Calculated properties

Compound & Symmetry & Theory & Lowest optical-branch frequency at the BZ center (negative for an imaginary mode) [1/cm] \\
\hline
K$_{4}$BeAsP & R3m & PET-OMat-S (machine-learned potential) & 47.74 \\
BaB2HfO6 & R-3 & MACE-MPA-0+D3(BJ) (machine-learned potential) & 74.15 \\
Ir$_{3}$WO$_{8}$ & Immm & MACE-MPA-0 (machine-learned potential) & 97.92 \\
InAl$_{3}$PSb$_{3}$ & R3m & PET-OMAD-S (machine-learned potential) & 38.60 \\